Simulation summary

compound  space group  case  method  remark  result
MgIn7  Fm-3m  -  WC  doubtful  density of states within about 0.2 eV of the Fermi level 0.337 states/eV per atom
orthorhombic La₄PtSe₃  Cmmm  uniaxially strained by -0.5% along [010]  DFT (r2SCAN)  -  density of states within about 0.2 eV of the Fermi level 0.690 states/eV per atom; energy relative to the unstrained cell 0.248 meV/atom; uniaxial stress, positive in tension -0.534 GPa
orthorhombic CaCu₂Sn₂  Cmcm  -  DFT-LDA  -  density of states within about 0.2 eV of the Fermi level 0.344 states/eV per atom
tetragonal MnPdNiGa  I-4m2  -  DFT-LDA  -  density of states within about 0.2 eV of the Fermi level 0.485 states/eV per atom; mean Fermi velocity 3.733 10⁵ m/s; spin polarisation near the Fermi level -22.17 %; largest spin moment on one atom 3.215 μB; magnetocrystalline anisotropy (positive for an easy axis) -0.148 meV/atom; magnetocrystalline anisotropy per volume (positive for an easy axis) -1.901 MJ/m³
monoclinic WSbBi  C2/m  -  TM  -  density of states within about 0.2 eV of the Fermi level 0.473 states/eV per atom
tetragonal Mn₂RuGaN  P4/mmm  -  PBEsol+SOC  -  density of states within about 0.2 eV of the Fermi level 0.859 states/eV per atom; largest spin moment on one atom 2.328 μB; largest orbital moment on one atom, in size 0.055 μB
tetragonal MnFe₂Pt₂Ni₅  P4/mmm  -  BEEF-vdW  -  density of states within about 0.2 eV of the Fermi level 1.151 states/eV per atom; spin polarisation near the Fermi level -35.14 %; largest spin moment on one atom 3.347 μB
cubic Pt₇Al  Fm-3m  uniaxially strained by +3% along [111]  SCAN+rVV10  doubtful: the average over energy may be far from the value at the Fermi level itself, and can even change the other way  density of states within about 0.2 eV of the Fermi level 0.991 states/eV per atom